DFT results

Crystal; Case; Method; Remark; Result
clean RuAl(110) surface; "surface Ru atom (bonded to 6 Al and 4 Ru, and to N of the adsorbate; 0.2 Å above the adsorbate-free surface's top heavy atom) beside intact adsorbed NF3, coverage 1.00 per nm²"; RPBE ΔSCF on r2SCAN+rVV10 geometries; "its lab check passed, but had no case like this; at best metastable, as a reacted form is lower"; binding energy offset of the ruthenium 3d5/2 photoemission peak from the substrate's own peak 0.33 eV
O-covered Ir(111) (0.25 ML, fcc sites, 2×2); Ru atom (bonded to H and 10 C) of intact adsorbed RuCp2, coverage 0.98 per nm²; r2SCAN ΔSCF on r2SCAN+rVV10 geometries; "not checked against measurements; partly dissociated, with a bond stretched by over 18%; less sure for a transition metal in a compound"; "core-level Ru 3d5/2 binding-energy shift (relative to Ru bonded to 10 C in gaseous RuCp2, after adding the adsorbate-free surface's work function) 0.75 eV; initial-state part of the Ru 3d5/2 shift (relative to Ru bonded to 10 C in gaseous RuCp2, after adding the adsorbate-free surface's work function) 2.70 eV; final-state (screening) part of the Ru 3d5/2 shift (relative to Ru bonded to 10 C in gaseous RuCp2, after adding the adsorbate-free surface's work function) -1.95 eV"
gaseous tricarbonyl(2,3-dimethylbutadiene)ruthenium (Ru(dmbd)(CO)3); Ru atom (bonded to 7 C), isolated molecule; PBEsol ΔSCF on r2SCAN+rVV10 geometries; "its lab check passed, but lacked some of these elements; less sure for a transition metal in a compound"; core-level Ru 3d5/2 binding-energy shift (relative to Ru bonded to 10 C in gaseous RuCp2) 1.50 eV
adsorbate-free W(110); "Ru atom (in C8H8O2Ru; bonded to 6 C, and to 2 W of the surface) of reacted tricarbonyl(1,3-cyclohexadiene)ruthenium (split into C8H8O2Ru (on W) and CO (on W)), coverage 0.88 per nm²"; RPBE ΔSCF on r2SCAN+rVV10 geometries; "not checked against measurements; other products may be lower; less sure for a transition metal in a compound"; core-level Ru 3d5/2 binding-energy shift (relative to Ru bonded to 7 C in gaseous Ru(chd)(CO)3, after adding the adsorbate-free surface's work function) -2.43 eV
bare Mo(110); "Ru atom (in C5H5Ru; bonded to 5 C, and to 4 Mo of the surface) of the adsorbed product of the step RuCp2 → Ru(C5H5)* + C5H5*, coverage 0.89 per nm²"; r2SCAN ΔSCF on r2SCAN+rVV10 geometries; "not checked against measurements; the product may have lower forms; less sure for a transition metal in a compound"; "core-level Ru 3d5/2 binding-energy shift (relative to Ru bonded to 10 C in gaseous RuCp2, after adding the adsorbate-free surface's work function) -1.56 eV; initial-state part of the Ru 3d5/2 shift (relative to Ru bonded to 10 C in gaseous RuCp2, after adding the adsorbate-free surface's work function) 1.51 eV; final-state (screening) part of the Ru 3d5/2 shift (relative to Ru bonded to 10 C in gaseous RuCp2, after adding the adsorbate-free surface's work function) -3.07 eV"
am-SiO2 with a surface OH concentration of 4.1 per nm²; "Ru atom (in a molecule with no bond to the surface; bonded to 7 C) of intact adsorbed tricarbonyl(1,3-cyclohexadiene)ruthenium, coverage 0.69 per nm²"; PBEsol ΔSCF on r2SCAN+rVV10 geometries; "not checked against measurements; one small patch, and a learned potential made the glass; the surface is metastable, as it has a lower form; less sure for a transition metal in a compound"; core-level Ru 3d5/2 binding-energy shift (relative to Ru bonded to 7 C in gaseous Ru(chd)(CO)3) -0.33 eV
clean TiN(100) surface; "Ru atom (in C8H10O2Ru; bonded to 6 C, and to Ti of the surface) of the adsorbed product of the step Ru(dmbd)(CO)3 → Ru(dmbd)(CO)2* + CO* (dmbd = 2,3-dimethylbutadiene), coverage 0.86 per nm²"; PBEsol ΔSCF on r2SCAN+rVV10 geometries; "not checked against measurements; the product may have lower forms; less sure for a transition metal in a compound"; core-level Ru 3d5/2 binding-energy shift (relative to Ru bonded to 7 C in gaseous Ru(dmbd)(CO)3, after adding the adsorbate-free surface's work function) -3.97 eV
pristine C54 TiSi2(001); "Ru atom (in O4Ru; bonded to 4 O, and to Si and 2 Ti of the surface) of reacted RuO4 (split into O3Ru (on Si and Ti) and O (on Si and Ti)), coverage 0.64 per nm²"; PBEsol ΔSCF on r2SCAN+rVV10 geometries; "not checked against measurements; the thin slab distorts; the surface is metastable, as it has a lower form; other products may be lower; less sure for a transition metal in a compound"; EB(Ru 3d5/2) + Φ(adsorbate-free surface) − EB(Ru 3d5/2 of Ru bonded to 4 O in gas-phase RuO4) -11.34 eV
bare alpha-Al2O3 (0001); Ru atom (bonded to 10 C, and to Al of the surface) of intact adsorbed Ru(EtCp)2, coverage 0.73 per nm²; r2SCAN ΔSCF on r2SCAN+rVV10 geometries; "not checked against measurements; less sure for a transition metal in a compound"; "core-level Ru 3d5/2 binding-energy shift (relative to Ru bonded to 10 C in gaseous Ru(EtCp)2) 0.69 eV; initial-state part of the Ru 3d5/2 shift (relative to Ru bonded to 10 C in gaseous Ru(EtCp)2) 1.57 eV; final-state (screening) part of the Ru 3d5/2 shift (relative to Ru bonded to 10 C in gaseous Ru(EtCp)2) -0.88 eV"
Si(100)-(2×1), with one H on each dimer atom; "Ru atom (in O3Ru; bonded to 3 O, and to 2 Si of the surface) of reacted RuO4 (split into O2Ru (on Si) and 2 × O (on Si)), coverage 0.85 per nm²"; PBEsol ΔSCF on r2SCAN+rVV10 geometries; "not checked against measurements; other products may be lower; less sure, as electrons probably drifted into a level that the hole pulls down; less sure for a transition metal in a compound"; ruthenium 3d5/2 core-electron binding energy shift (ΔCEBE) from Ru bonded to 4 O in gaseous RuO4 -10.60 eV
bare Pt(111); "Ru atom (in C8H10O2Ru; bonded to 6 C, and to Pt of the surface) of the adsorbed product of the step Ru(dmbd)(CO)3 → Ru(dmbd)(CO)2* + CO* (dmbd = 2,3-dimethylbutadiene), coverage 0.94 per nm²"; r2SCAN ΔSCF on r2SCAN+rVV10 geometries; "not checked against measurements; the program warned about the relaxation's electronic state; the product may have lower forms; less sure for a transition metal in a compound"; "core-level Ru 3d5/2 binding-energy shift (relative to Ru bonded to 7 C in gaseous Ru(dmbd)(CO)3, after adding the adsorbate-free surface's work function) -1.38 eV; initial-state part of the Ru 3d5/2 shift (relative to Ru bonded to 7 C in gaseous Ru(dmbd)(CO)3, after adding the adsorbate-free surface's work function) 1.13 eV; final-state (screening) part of the Ru 3d5/2 shift (relative to Ru bonded to 7 C in gaseous Ru(dmbd)(CO)3, after adding the adsorbate-free surface's work function) -2.51 eV"